First-principles data

compound & symmetry & theory & density of states at the Fermi energy [per eV per atom] \\
\hline
Pd8Sb & I4/mmm & r2SCAN & 0.99 \\
Cr3Ta2B4 & P2_1/c & r2SCAN & 0.49 \\
Al2ZnIr2CoZr3 & Amm2 & r2SCAN & 0.57 \\
SnIr2RuSc4 & R-3m & r2SCAN & 0.30 \\
Fe2UGe2 & I4/mmm & r2SCAN & 0.59 \\
Al2Zn3Y3 & Cmcm & r2SCAN & 0.63 \\
CuLuSi & P6_3/mmc & r2SCAN & 0.34 \\
IrNiLa2B2N2 & P-4m2 & r2SCAN & 0.26 \\
PuMnLi2Se4 & P2/m & r2SCAN & 0.37 \\
Al15Mg2Ba2 & R-3m & r2SCAN & 0.36 \\
Pt9Zn2Sn & P4/mmm & r2SCAN & 0.73 \\
Zn8Au2Pd & Imm2 & r2SCAN & 0.25 \\